formula	system	functional	remark	result
an isolated pair of neutral Ar and Bi atoms	lowest electronic state found, relative to the separate atoms	scalar-relativistic LDA	not checked against measurements	interatomic potential at 0.7 Å 722.2 eV; interatomic potential at 0.8 Å 444.5 eV; interatomic potential at 0.9 Å 285.4 eV
two-atom system of uncharged Cu and Lu in free space	lowest electronic state found, relative to the separate atoms	scalar-relativistic ωB97M-V	not checked against measurements	interatomic potential at 0.35 Å 7358.9 eV; interatomic potential at 0.4 Å 4941.9 eV; interatomic potential at 0.45 Å 3432.1 eV; interatomic potential at 0.5 Å 2452.1 eV; interatomic potential at 0.6 Å 1313.9 eV; interatomic potential at 0.7 Å 712.9 eV
an isolated pair of neutral N and Ba atoms	lowest electronic state found, relative to the separate atoms	scalar-relativistic r2SCAN	not checked against measurements	interatomic potential at 1.1 Å 37.76 eV; interatomic potential at 1.2 Å 21.16 eV; interatomic potential at 1.3 Å 11.06 eV; interatomic potential at 1.4 Å 4.993 eV; interatomic potential at 1.5 Å 1.377 eV; interatomic potential at 1.6 Å -0.768 eV
two-atom system of uncharged N and Mn in free space	lowest electronic state found, relative to the separate atoms	scalar-relativistic LDA	not checked against measurements	interatomic potential at 0.125 Å 8670.8 eV; interatomic potential at 0.15 Å 6317.3 eV; interatomic potential at 0.2 Å 3618.7 eV; interatomic potential at 0.25 Å 2230.9 eV; interatomic potential at 0.3 Å 1464.8 eV; interatomic potential at 0.35 Å 1014.1 eV
two-atom system of uncharged B and Pt in free space	lowest electronic state found, relative to the separate atoms	scalar-relativistic LDA	not checked against measurements	interatomic potential at 0.5 Å 609.4 eV; interatomic potential at 0.6 Å 341.7 eV; interatomic potential at 0.7 Å 197.8 eV
an isolated pair of neutral Mg and Ge atoms	lowest electronic state found, relative to the separate atoms	scalar-relativistic LDA	not checked against measurements	interatomic potential at 0.5 Å 762.2 eV; interatomic potential at 0.6 Å 448.6 eV; interatomic potential at 0.7 Å 266.1 eV; interatomic potential at 0.8 Å 157.8 eV; interatomic potential at 0.9 Å 96.44 eV; interatomic potential at 1 Å 61.40 eV
two-atom system of uncharged P and Br in free space	lowest electronic state found, relative to the separate atoms	scalar-relativistic PBE0	not checked against measurements	interatomic potential at 0.2 Å 9869.3 eV; interatomic potential at 0.25 Å 6109.4 eV; interatomic potential at 0.3 Å 3962.5 eV; interatomic potential at 0.35 Å 2699.5 eV; interatomic potential at 0.4 Å 1925.4 eV; interatomic potential at 0.45 Å 1424.4 eV
two-atom system of uncharged Be and Ba in free space	lowest electronic state found, relative to the separate atoms	scalar-relativistic LDA	not checked against measurements	interatomic potential at 2.6 Å 0.006 eV
two-atom system of uncharged Xe and La in free space	lowest electronic state found, relative to the separate atoms	scalar-relativistic CCSD(T)	not checked against measurements	interatomic potential at 0.4 Å 7436.7 eV; interatomic potential at 0.45 Å 5316.1 eV; interatomic potential at 0.5 Å 3836.7 eV; interatomic potential at 0.6 Å 2107.3 eV; interatomic potential at 0.7 Å 1287.1 eV; interatomic potential at 0.8 Å 816.2 eV
two-atom system of uncharged Sc and Zn in free space	lowest electronic state found, relative to the separate atoms	scalar-relativistic MP2	not checked against measurements	interatomic potential at 0.2 Å 11555.8 eV; interatomic potential at 0.25 Å 7033.6 eV; interatomic potential at 0.3 Å 4530.7 eV; interatomic potential at 0.35 Å 3082.8 eV; interatomic potential at 0.4 Å 2197.4 eV; interatomic potential at 0.45 Å 1600.5 eV
two-atom system of uncharged He and W in free space	lowest electronic state found, relative to the separate atoms	scalar-relativistic LDA	not checked against measurements; lacks spin-orbit coupling, which matters here	interatomic potential at 1.2 Å 7.471 eV; interatomic potential at 1.3 Å 4.541 eV; interatomic potential at 1.4 Å 2.794 eV; interatomic potential at 1.5 Å 1.793 eV; interatomic potential at 1.6 Å 1.250 eV; interatomic potential at 1.8 Å 0.713 eV
two-atom system of uncharged Rb and Pb in free space	lowest electronic state found, relative to the separate atoms	scalar-relativistic r2SCAN	not checked against measurements; lacks spin-orbit coupling, which matters here	interatomic potential at 1.1 Å 183.6 eV; interatomic potential at 1.2 Å 123.7 eV; interatomic potential at 1.3 Å 84.90 eV; interatomic potential at 1.4 Å 58.99 eV; interatomic potential at 1.5 Å 41.32 eV; interatomic potential at 1.6 Å 29.11 eV
two-atom system of uncharged V and Se in free space	lowest electronic state found, relative to the separate atoms	scalar-relativistic Hartree-Fock	not checked against measurements	interatomic potential at 1.2 Å 48.85 eV; interatomic potential at 1.3 Å 32.48 eV; interatomic potential at 1.4 Å 21.91 eV; interatomic potential at 1.5 Å 14.02 eV; interatomic potential at 1.6 Å 8.590 eV; interatomic potential at 1.8 Å 2.432 eV
two-atom system of uncharged Mo and Cs in free space	lowest electronic state found, relative to the separate atoms	scalar-relativistic PBE0	not checked against measurements	interatomic potential at 1.4 Å 56.41 eV; interatomic potential at 1.5 Å 37.99 eV; interatomic potential at 1.6 Å 25.56 eV; interatomic potential at 1.8 Å 11.46 eV; interatomic potential at 2 Å 5.247 eV; interatomic potential at 2.2 Å 2.530 eV
two-atom system of uncharged H and Te in free space	lowest electronic state found, relative to the separate atoms	scalar-relativistic PBE0	not checked against measurements	interatomic potential at 0.05 Å 9689.1 eV; interatomic potential at 0.07 Å 6046.6 eV; interatomic potential at 0.1 Å 3509.1 eV; interatomic potential at 0.125 Å 2427.1 eV; interatomic potential at 0.15 Å 1772.3 eV; interatomic potential at 0.2 Å 1058.7 eV
an isolated pair of neutral Ne and Al atoms	lowest electronic state found, relative to the separate atoms	scalar-relativistic LDA	not checked against measurements	interatomic potential at 0.1 Å 9773.3 eV; interatomic potential at 0.15 Å 5075.6 eV; interatomic potential at 0.2 Å 3050.8 eV; interatomic potential at 0.25 Å 1950.3 eV; interatomic potential at 0.3 Å 1292.8 eV; interatomic potential at 0.35 Å 886.8 eV
two-atom system of uncharged Sc and Cr in free space	lowest electronic state found, relative to the separate atoms	scalar-relativistic LDA	not checked against measurements	interatomic potential at 1.1 Å 33.18 eV; interatomic potential at 1.2 Å 18.35 eV; interatomic potential at 1.3 Å 9.178 eV; interatomic potential at 1.4 Å 3.761 eV; interatomic potential at 1.5 Å 0.407 eV; interatomic potential at 1.6 Å -1.329 eV
two-atom system of uncharged Mg and I in free space	lowest electronic state found, relative to the separate atoms	scalar-relativistic r2SCAN	not checked against measurements	interatomic potential at 1.1 Å 74.87 eV; interatomic potential at 1.2 Å 51.57 eV; interatomic potential at 1.3 Å 36.10 eV; interatomic potential at 1.4 Å 25.27 eV; interatomic potential at 1.5 Å 17.38 eV; interatomic potential at 1.6 Å 11.54 eV
an isolated pair of neutral C and Cd atoms	lowest electronic state found, relative to the separate atoms	scalar-relativistic CCSD(T)	not checked against measurements	interatomic potential at 1.6 Å 2.257 eV; interatomic potential at 1.8 Å 0.229 eV; interatomic potential at 2 Å -0.531 eV
two-atom system of uncharged N and Cu in free space	lowest electronic state found, relative to the separate atoms	scalar-relativistic ωB97M-V	not checked against measurements	interatomic potential at 0.4 Å 815.9 eV; interatomic potential at 0.45 Å 570.5 eV; interatomic potential at 0.5 Å 401.8 eV; interatomic potential at 0.6 Å 209.0 eV; interatomic potential at 0.7 Å 116.2 eV; interatomic potential at 0.8 Å 67.80 eV
two-atom system of uncharged Ru and Sn in free space	lowest electronic state found, relative to the separate atoms	scalar-relativistic MP2	not checked against measurements	interatomic potential at 2 Å -1.902 eV
two-atom system of uncharged Sn and La in free space	lowest electronic state found, relative to the separate atoms	scalar-relativistic ωB97M-V	not checked against measurements	interatomic potential at 2.4 Å -0.996 eV; interatomic potential at 2.6 Å -1.672 eV
an isolated pair of neutral Mn and I atoms	lowest electronic state found, relative to the separate atoms	scalar-relativistic CCSD(T)	not checked against measurements	interatomic potential at 0.5 Å 2072.1 eV; interatomic potential at 0.6 Å 1118.3 eV; interatomic potential at 0.7 Å 656.3 eV; interatomic potential at 0.8 Å 410.9 eV; interatomic potential at 0.9 Å 266.5 eV; interatomic potential at 1 Å 174.1 eV
two-atom system of uncharged Ca and Se in free space	lowest electronic state found, relative to the separate atoms	scalar-relativistic r2SCAN	not checked against measurements	interatomic potential at 0.25 Å 7494.1 eV; interatomic potential at 0.3 Å 4872.7 eV; interatomic potential at 0.35 Å 3355.6 eV; interatomic potential at 0.4 Å 2412.9 eV; interatomic potential at 0.45 Å 1728.3 eV; interatomic potential at 0.5 Å 1240.7 eV
two-atom system of uncharged Zn and Hg in free space	lowest electronic state found, relative to the separate atoms	scalar-relativistic Hartree-Fock	not checked against measurements	interatomic potential at 0.8 Å 504.6 eV; interatomic potential at 0.9 Å 313.4 eV; interatomic potential at 1 Å 200.5 eV; interatomic potential at 1.1 Å 130.4 eV; interatomic potential at 1.2 Å 84.24 eV; interatomic potential at 1.3 Å 54.72 eV
two-atom system of uncharged Cl and Xe in free space	lowest electronic state found, relative to the separate atoms	scalar-relativistic r2SCAN	not checked against measurements	interatomic potential at 0.25 Å 9507.2 eV; interatomic potential at 0.3 Å 6308.8 eV; interatomic potential at 0.35 Å 4257.2 eV; interatomic potential at 0.4 Å 2990.4 eV; interatomic potential at 0.45 Å 2178.4 eV; interatomic potential at 0.5 Å 1638.0 eV
two-atom system of uncharged Ni and Y in free space	lowest electronic state found, relative to the separate atoms	scalar-relativistic MP2	not checked against measurements; far from CCSD(T), as second order isn't enough	interatomic potential at 1.3 Å 18.75 eV; interatomic potential at 1.4 Å 8.760 eV; interatomic potential at 1.5 Å 2.632 eV; interatomic potential at 1.6 Å -1.071 eV; interatomic potential at 1.8 Å -4.562 eV; interatomic potential at 2 Å -5.775 eV
two-atom system of uncharged Li and Tl in free space	lowest electronic state found, relative to the separate atoms	scalar-relativistic r2SCAN	not checked against measurements; lacks spin-orbit coupling, which matters here	interatomic potential at 1.3 Å 12.35 eV; interatomic potential at 1.4 Å 8.455 eV; interatomic potential at 1.5 Å 5.774 eV; interatomic potential at 1.6 Å 3.908 eV; interatomic potential at 1.8 Å 1.701 eV; interatomic potential at 2 Å 0.496 eV
an isolated pair of neutral Be atoms	lowest electronic state found, relative to the separate atoms	scalar-relativistic PBE0	not checked against measurements	interatomic potential at 0.05 Å 3515.4 eV; interatomic potential at 0.07 Å 2280.0 eV; interatomic potential at 0.1 Å 1402.3 eV; interatomic potential at 0.125 Å 1018.9 eV; interatomic potential at 0.15 Å 776.4 eV; interatomic potential at 0.2 Å 490.5 eV
two-atom system of uncharged Ca and Cd in free space	lowest electronic state found, relative to the separate atoms	scalar-relativistic MP2	not checked against measurements	interatomic potential at 1.3 Å 44.64 eV; interatomic potential at 1.4 Å 31.39 eV; interatomic potential at 1.5 Å 22.48 eV; interatomic potential at 1.6 Å 16.44 eV; interatomic potential at 1.8 Å 9.114 eV; interatomic potential at 2 Å 5.304 eV
two-atom system of uncharged H and P in free space	lowest electronic state found, relative to the separate atoms	scalar-relativistic MP2	not checked against measurements	interatomic potential at 0.05 Å 3137.4 eV; interatomic potential at 0.07 Å 2019.9 eV; interatomic potential at 0.1 Å 1217.6 eV; interatomic potential at 0.125 Å 861.6 eV; interatomic potential at 0.15 Å 637.0 eV; interatomic potential at 0.2 Å 382.4 eV
two-atom system of uncharged Na and As in free space	lowest electronic state found, relative to the separate atoms	scalar-relativistic LDA	not checked against measurements	interatomic potential at 1.1 Å 36.50 eV; interatomic potential at 1.2 Å 24.29 eV; interatomic potential at 1.3 Å 16.58 eV; interatomic potential at 1.4 Å 11.53 eV; interatomic potential at 1.5 Å 8.098 eV; interatomic potential at 1.6 Å 5.724 eV